DFT results

1. pristine W(110), reaction HfCp2Me2 → Hf(C5H5)2Me* + Me* (HfCp2Me2 = bis(cyclopentadienyl)dimethylhafnium) at a full inhibitor layer of pyridine (bound by pyridine → C5H4N* + ½ H2; 4.7 per nm²), 1.48 nm² cell: rev-vdW-DF2//r²SCAN+rVV10 (remark: not checked against measurements; the reference layer relaxed to a lower form) reaction energy to the adsorbed products, relative to the separated reactants 0.88 eV
2. ZnO (P63mc) with Ti on 2.78% of the Zn sites (1.2×10²¹ cm⁻³), periodic array of neutral dopants, at the undoped r2SCAN lattice, no spin-orbit coupling: TASK on r²SCAN geometries (remark: not checked against measurements; dopant states pin the Fermi level, so the carrier count is an estimate) mean energy of the second-lowest majority-spin Ti d level in the conduction band (above the valence band edge) 4.86 eV, bottom of the second-lowest majority-spin Ti d level in the conduction band (above the valence band edge) 4.57 eV, top of the second-lowest majority-spin Ti d level in the conduction band (above the valence band edge) 5.31 eV, filling of the second-lowest majority-spin Ti d level in the conduction band 0.0 %, share on Ti of the second-lowest majority-spin Ti d level in the conduction band 60 %
3. OH-terminated amorphous InGaZnO₄ (6.9 OH nm⁻²), surface O atom (bonded to H and Ga, and to Si of the adsorbate; 1.1 Å below the adsorbate-free surface's top heavy atom) beside intact adsorbed SiH(NMe2)3, coverage 0.86 per nm²: HSE06 ΔSCF on r²SCAN+rVV10 geometries (remark: its lab check passed, but had no case like this; one small patch, and a learned potential made the glass; the surface is metastable, as it has a lower form; at best metastable, as a reacted form is lower) binding energy Eb of the oxygen 1s level with respect to the vacuum level of the surface without adsorbates (calibrated to one measured line) 536.41 eV, binding energy offset of the oxygen 1s photoemission peak from the substrate's own peak 1.87 eV
4. isolated neutral Mg–Si atom pair, lowest electronic state found, classical scattering by the repulsive part of the potential, by centre-of-mass energy: scalar-relativistic CCSD(T) (remark: not checked against measurements) transport cross-section σtr at E = 100 eV 2.55 Å², transport cross-section σtr at E = 300 eV 1.38 Å², transport cross-section σtr at E = 1000 eV 0.604 Å², transport cross-section σtr at E = 3000 eV 0.238 Å²
5. gas-phase reaction InMe2(O2CH) → InMe2 + O2CH: PBE0-D3(BJ) In-O bond distance to the departing ligand in the reactant complex 2.262 angstrom, Σ(Wiberg-Mayer bond orders) to the leaving ligand 0.68, net Bader charge on the leaving group in the reactant -0.74 e, electronic bond dissociation energy without fragment relaxation 487 kJ mol⁻¹
6. cubic RhSi (P2₁3, #198), carbon displaced off-center from the silicon lattice site: LAK + defect scattering theory (remark: not checked against measurements; only the initial slope, as a whole at.% may add far less) specific residual resistivity (dilute limit) 101 μΩ cm per at.%
7. P42/nmc ZrO₂ containing 3.12 cation% Ge and non-compensating O vacancies on 1.56% of the O sublattice, stress-free, one quasi-random Zr31GeO63 cell: DFT (r2SCAN) (remark: the same calculation in r2SCAN+rVV10 missed its lab check) total energy relative to the ferroelectric orthorhombic phase (Pca21) 11.9 meV per formula unit
8. H_i near the Si₃N₄/Al₀.₂₅Ga₀.₇₅N interfaces (polar faces of Al₀.₂₅Ga₀.₇₅N), 5.8 Å into the Al0.25Ga0.75N from interface 2, the N face, (000-1), of Al0.25Ga0.75N against Si3N4, bonded to 1 N at charge +1, bonded to 3 Al at charge -1: hybrid DFT (HSE06) (remark: one site in one model; a metastable level; the H stays a proton, with its electrons on the stack's own atoms; its depth differs with its charge; this method missed its lab check) Et − Ev (0/-1), Al₀.₂₅Ga₀.₇₅N 1.86 eV, EC − Et (0/-1, Al₀.₂₅Ga₀.₇₅N) 1.86 eV, trap energy ET − EV for the 0/-1 transition, with respect to the a-Si₃N₄ valence band 1.46 eV, trap depth below the conduction band of amorphous Si₃N₄, 0/-1 transition 2.99 eV
9. B2 PdCu (Pm-3m): LAK (remark: not checked against measurements) resistivity–mean free path product, constant-λ approximation 11.0 ×10⁻¹⁶ Ω m²
10. CHCH(C)O_ads on iridium (211): rev-vdW-DF2 (remark: this method missed its lab check) E_f [CH₄(g)/H₂O(g)/H₂(g) reference] 3.49 eV
11. bare Mo(110) surface, Cl atom (bonded to 3 Mo of the surface) of the adsorbed product of the step BCl3 → BCl2* + Cl*, coverage 0.89 per nm²: RPBE ΔSCF on r²SCAN+rVV10 geometries (remark: not checked against measurements; the product may have lower forms) Cl 2p3/2 XPS chemical shift referenced to Cl bonded to B in the free BCl₃ molecule after addition of the adsorbate-free surface's work function -2.90 eV
12. a-GaZnO (Ga:Zn = 5:1), O atom (bonded to 2 Ga and 1 Zn; 3.27 Å from the defect) at an O vacancy holding one H (charge +1; as H on metal; the missing O was bonded to 3 Ga; nearest metals Ga at 1.7 Å, Ga at 1.8 Å, Ga at 2.2 Å, Ga at 3.5 Å and Ga at 3.5 Å): LAK on r²SCAN geometries (remark: such values missed their lab check; a learned potential made the glass) C_Q(¹⁷O) 3.79 MHz
13. tetragonal CuAl₂ (I4/mcm, #140), Au solute, rich limits set by the pure elements or spontaneous vacancies, ignoring other compounds: RPBE on r²SCAN geometries (remark: the same calculation in r2SCAN missed its lab check; this route is in doubt) Cu-rich equilibrium activation enthalpy of diffusion via V_Al, with its most stable site as the zero of energy 1.34 eV, equilibrium activation energy for diffusion by the Al vacancy mechanism, relative to its most stable site (Al-rich limit) 2.22 eV
14. Cu₂O(100) surface bearing 5.6 bridging OH groups per nm², representing the native oxide of copper, reaction Ru(EtCp)2 → C14H17Ru* + H* (by C-H scission, and then H2O leaves to the gas; Ru(EtCp)2 = bis(ethylcyclopentadienyl)ruthenium) at a full inhibitor layer of acetic acid (bound by AcOH + OH* → C2H3O2* + H2O; 5.6 per nm²), less one molecule per cell,, 1.43 nm² cell: r²SCAN+rVV10 transition-state H–O distance (reacting atoms) 1.29 angstrom, transition-state C–Cu distance (reacting atoms) 1.99 angstrom, transition-state C–H distance (reacting atoms) 1.39 angstrom, transition-state O–Cu distance (reacting atoms) 2.37 angstrom
15. Si-I, defect pair of a substitutional B atom and an interstitial Mn atom, charge +1, spin 5/2, about C3v symmetry, nucleus: Mn with 1 B at 2.21 Å and 9 Si at 2.48 to 2.82 Å, part of the defect and with the most spin: DD-PBE0 on HSE06 geometries ∫(ρ↑ − ρ↓) dV over the atom's Voronoi cell 3.765 electrons
16. loss of one H atom from adsorbed CH₃CH(CH₃)NCHCHNC(CH₂)CH₃ to the Al/Co-terminated CoAl(110) surface, leaving CH₃CH(CH₃)NCHCHNC(CH)CH₃* and H*: harmonic transition-state theory on optB88-vdW//rev-vdW-DF2 (remark: the same calculation in rev-vdW-DF2 missed its lab check on barriers; the program warned about an electronic state) log10 of the rate constant of the forward reaction in s⁻¹ at 200 °C 11.3, log10 of the rate constant of the forward reaction in s⁻¹ at 300 °C 11.7, log10 of the rate constant of the forward reaction in s⁻¹ at 400 °C 11.9, 300 °C reverse rate constant per site at unit coverages, log10(k/s⁻¹) 8.0, log₁₀ of the surface reaction probability per collision from the gas phase at 300 °C 0.0